Calculated properties

triclinic antimony(III) bromide (P-1, #2), under an applied pressure of 2 GPa / GW (G0W0 from HSE06) / theoretical E_g (direct) 3.171 eV